Calculated properties

We ran HSE06 on TiLiSCl3 (P2/m, monoclinic) and found that its theoretical band gap is 2.21 eV.
We ran r2SCAN on Cu11Pd3Ni4Co6 (P2/m, monoclinic) and found that its bulk modulus is 185 GPa.